Simulation summary

(110) surface of silicon with every outermost atom terminated by a single hydrogen atom, etch step (*Si)(*SiH)SiH2 + H(g) → (*SiH)SiH3 + *Si• (H• breaking the Si-Si back bond; once the site has reacted with 1 H2), simulation box with 1.25 nm² in-plane area / r2SCAN+rVV10 / product Si-H bond length (new bond): 1.48 angstrom